pristine (110) surface of rutile SnO2, ordered monolayer of the sulfonic acid C4H10O3S (R-SO3H → RSO3* + H*, R = butyl, H* on a surface anion), 4.66 molecules per nm², 2 per cell by rev-vdW-DF2 (remark: not checked against measurements; sensitive to the slab's thickness; not every molecule is bonded to the surface) -> SAM formation energy per molecule vs the unfunctionalized surface and gas-phase precursor (negative if exothermic) -2.33 eV, grafting energy per unit area from the vapour onto the ungrafted surface (negative = favourable) -10.9 eV/nm²